Simulation summary

Formula	Space group	Method	Result
monoclinic Cu₁₁Mg₄O₁₅	Pm	r²SCAN	nearest neighbours (Cu–O) 1.90 Å; nearest neighbours (Mg–O) 2.01 Å
rhombohedral RbMnBr₂Cl	R-3m	r²SCAN+U+rVV10	nearest neighbours (Mn–Cl) 2.52 Å; nearest neighbours (Mn–Br) 2.67 Å; nearest neighbours (Rb–Br) 3.67 Å; nearest neighbours (Rb–Cl) 3.67 Å
triclinic LaBi₄Fe₅O₁₅	P1	r²SCAN+U	nearest neighbours (Fe–O) 1.94 Å; nearest neighbours (Bi–O) 2.26 Å; nearest neighbours (La–O) 2.41 Å
monoclinic V₃NiAl	P2₁/m	r²SCAN	nearest neighbours (Ni–Al) 2.47 Å; nearest neighbours (V–V) 2.50 Å; nearest neighbours (V–Ni) 2.51 Å
rhombohedral Li₄Dy₃TmTe₈	R-3m	r²SCAN+rVV10	nearest neighbours (Li–Te) 3.02 Å; nearest neighbours (Tm–Te) 3.04 Å; nearest neighbours (Dy–Te) 3.06 Å
orthorhombic Sc₅Mg₂Co₂	Cmce	r²SCAN	nearest neighbours (Co–Co) 2.15 Å; nearest neighbours (Sc–Co) 2.60 Å; nearest neighbours (Sc–Mg) 3.17 Å
CaCo2O2(PO4)2	Fddd	r²SCAN+U	nearest neighbours (P–O) 1.53 Å; nearest neighbours (Co–O) 1.78 Å; nearest neighbours (Ca–O) 2.37 Å
triclinic LiAg₂AuBr₆	P1	r²SCAN+rVV10	nearest neighbours (Au–Br) 2.47 Å; nearest neighbours (Li–Br) 2.47 Å; nearest neighbours (Ag–Br) 2.64 Å